{"formula": "Ni-Rh-Ga compound Ni3Rh3Ga2", "sg": "Pmmm", "xc": "r²SCAN", "n(Ga 4p) per atom summed over filled states": 2.3, "gallium 4p band centre (filled states only, Fermi level at zero) [eV]": -4.24}
{"formula": "Ca-Rh-Cu-Sn compound Ca2RhCuSn4", "sg": "Amm2", "xc": "r²SCAN", "n(Sn 5p) per atom summed over filled states": 3.0, "tin 5p band centre (filled states only, Fermi level at zero) [eV]": -3.08}
{"formula": "HoOs2", "sg": "P63/mmc", "xc": "r²SCAN", "n(Ho 5d) per atom summed over filled states": 2.2, "holmium 5d band centre (filled states only, Fermi level at zero) [eV]": -2.76, "n(Os 5d) per atom summed over filled states": 6.9, "osmium 5d band centre (filled states only, Fermi level at zero) [eV]": -3.06}
{"formula": "strontium manganese hafnium selenide (Sr2MnHfSe5)", "sg": "Cmc21", "xc": "r2SCAN+rVV10", "n(Mn 3d) per atom summed over filled states": 5.4, "centre of gravity of the occupied Mn 3d states with respect to the top of the valence band [eV]": -2.45, "n(Hf 5d) per atom summed over filled states": 2.6, "n(Se 4p) per atom summed over filled states": 5.0, "centre of gravity of the occupied Se 4p states with respect to the top of the valence band [eV]": -2.30}
{"formula": "lithium magnesium neptunium sulfide (Li2Mg3NpS6)", "sg": "C2/m", "xc": "r²SCAN", "n(Np 6d) per atom summed over filled states": 2.4, "n(Np 5f) per atom summed over filled states": 4.0, "centre of gravity of the occupied Np 5f states with respect to the top of the valence band [eV]": -0.63, "n(S 3p) per atom summed over filled states": 5.1, "centre of gravity of the occupied S 3p states with respect to the top of the valence band [eV]": -2.13}
{"formula": "Y-Sc-In compound YScIn", "sg": "I4mm", "xc": "r²SCAN", "n(In 5p) per atom summed over filled states": 2.5, "indium 5p band centre (filled states only, Fermi level at zero) [eV]": -2.08}
{"formula": "strontium aluminum boride (SrAl2B28)", "sg": "P1", "xc": "r²SCAN", "n(Al 3p) per atom summed over filled states": 1.3, "centre of gravity of the occupied Al 3p states with respect to the top of the valence band [eV]": -7.40, "n(B 2p) per atom summed over filled states": 2.4, "centre of gravity of the occupied B 2p states with respect to the top of the valence band [eV]": -4.75}
{"formula": "Na-Pt-Pb compound NaPtPb2", "sg": "Cmcm", "xc": "r²SCAN", "n(Pt 5d) per atom summed over filled states": 9.1, "platinum 5d band centre (filled states only, Fermi level at zero) [eV]": -2.91, "n(Pb 6s) per atom summed over filled states": 1.7, "lead 6s band centre (filled states only, Fermi level at zero) [eV]": -8.42, "n(Pb 6p) per atom summed over filled states": 2.5, "lead 6p band centre (filled states only, Fermi level at zero) [eV]": -2.71}